DFT results

rhombohedral Bi2Sb2Te3 (space group No. 166), (11-20) facet, 4.4 Å film / PBEsol / work function: 4.0 eV
CuInTeS (space group Cc) / PBEsol / formation enthalpy: -0.3 eV atom⁻¹
hexagonal YPtP (space group No. 187), (11-20) facet, 6.1 Å film / r²SCAN / work function: 4.0 eV
rhombohedral Hf2Ta2V3C7 (space group No. 166), Zr_Ta, 25% Zr / r²SCAN / lattice parameter along the a axis: 3.127 Å / unit-cell parameter c: 53.02 Å / mean distance between the dopant and its 6 nearest neighbours: 2.291 Å / ΔV_atom/V_atom: 1.200 %
triclinic Ir2Cu2S5O (space group No. 1) / PBEsol (remark: doubtful: the cell and its end members may not have kept one structure) / mixing energy relative to IrCuO3 and IrCuS3 in the C2/m structure: 50.44 meV atom⁻¹
Heusler MnRu2Sn, (110) facet, 8.7 Å film / r²SCAN+rVV10 (remark: not the ground state) / total magnetic moment per atom: 0.8 μB/atom
monoclinic Li4SO3H4 (space group No. 6) / r²SCAN / volume: 9 Å³/atom
Sr2AgCu3Sb4 (space group P-4m2), neutral Cu vacancy (4-fold site), 30-atom cell / r²SCAN / mean radial displacement of the defect's first coordination shell (positive outward): 0.074 Å / largest displacement of a host atom: 0.094 Å